First-principles data

Within hybrid DFT (HSE06), a Si vacancy with added 3 H near the interface of pseudomorphic Si0.75Ge0.25 on Si(001) (distance from interface 1 into the Si0.75Ge0.25: 3.4 Å) (remark: one site in one model; a nearby site is lower; a lower state of another sort isn't counted; not checked against measurements) is found to have a binding energy (positive if bound) relative to 3 separate atoms of interstitial H 8.3 Å into the Si0.75Ge0.25 (Fermi level at the VBM of Si0.75Ge0.25) of 5.31 eV.